Calculated properties

## rock-salt BaTe
the relaxation of a second structure type (r2SCAN) results
calculated Kohn–Sham gap change on transformation to the zincblende phase: 0.94 eV
volume difference of the zinc-blende polymorph relative to the original structure: 36.0 %

## rock-salt LaSb (#225)
the relaxation of a second structure type (r2SCAN) results
calculated Kohn–Sham gap change on transformation to the zincblende phase: 1.54 eV
volume difference of the zinc-blende polymorph relative to the original structure: 36.3 %